DFT results

Task: estimate the r2SCAN result for an interstitial O2 molecule in amorphous In-Ga-Zn oxide (In:Ga:Zn = 2:1:1) (charge 0, as a triplet O2 molecule, with O bonded to In at 2.56 Å, and O bonded to no metal) (remark: a learned potential made the glass).
Answer: O-O bond length 1.230 Å, highest harmonic wavenumber of the defect's atoms, with the host held 1377 cm-1 and mean Bader charge of that O -0.12 e